r2SCAN+rVV10 predicts that a 2-atom Ir cluster on TiN(111), with a full layer of NH in the places of the next N (lowest heaped or upright form) (remark: an idealized termination) has a closest Ir···Ir contact within the cluster of 2.21 Å, a minimum distance to surface N atoms of 2.08 Å, a cluster charge by Bader (QTAIM) partitioning of 0.06 e, a Hirshfeld net spin population N↑ − N↓ of the cluster of 0.0 μB and an adhesion energy relative to the free cluster frozen in its supported geometry (positive = bound) of 2.76 eV.
DFT (PBEsol) gives a 6-atom iridium nucleus on the clean RuO2(110) surface (lowest flat-lying form) (remark: the slab's magnetism may be an artefact) a closest Ir···Ir contact within the cluster of 2.36 Å, a minimum distance to surface O atoms of 1.96 Å, a cluster charge by Bader (QTAIM) partitioning of 1.70 e, a Hirshfeld net spin population N↑ − N↓ of the cluster of 0.0 μB and an adhesion energy relative to the free cluster frozen in its supported geometry (positive = bound) of 12.13 eV.
r2SCAN+rVV10 predicts that iridium cluster (6 atoms) on SiO2 (α-cristobalite, (101) surface, 4.9 NH2 per nm²) (lowest flat-lying form) (remark: the program warned about an electronic state; the surface is metastable, as it has a lower form) has a closest Ir···Ir contact within the cluster of 2.28 Å, a minimum distance to surface N atoms of 2.11 Å, a cluster charge by Bader (QTAIM) partitioning of -0.35 e, a Hirshfeld net spin population N↑ − N↓ of the cluster of 0.1 μB and an adhesion energy relative to the free cluster frozen in its supported geometry (positive = bound) of 4.25 eV.
r2SCAN+rVV10 predicts that a 6-atom iridium nucleus on the clean ZrN(100) surface (lowest flat-lying form) (remark: the flat form isn't level) has a closest Ir···Ir contact within the cluster of 2.52 Å, a minimum distance to surface N atoms of 1.96 Å, a cluster charge by Bader (QTAIM) partitioning of -3.59 e, a Hirshfeld net spin population N↑ − N↓ of the cluster of 1.3 μB and an adhesion energy relative to the free cluster frozen in its supported geometry (positive = bound) of 18.51 eV.